First-principles data

Au2 Sn1 Sr1 Zn1 [I-4m2, tetragonal] was studied in DFT (r2SCAN), where its a-axis lattice constant equals 4.471 Å, its unit-cell parameter c equals 11.63 Å, its calculated density equals 9.507 g/cm^3 and its mean nearest-neighbor separation equals 2.858 Å.
Within DFT (r2SCAN), Cd1 S5 Sr4 [I4/mmm, tetragonal] is found to have a computed direct band gap of 2.276 eV.
Within DFT (LDA), As2Te2Se [Immm] is found to have a minimum optical phonon frequency ω_min at the Γ point (imaginary modes negative) of -46.14 cm⁻¹.
Within WC, LaRh2NiB [P4/mmm] is found to have an electronic density of states near the Fermi level (within about 0.4 eV) of 0.242 states/eV per atom.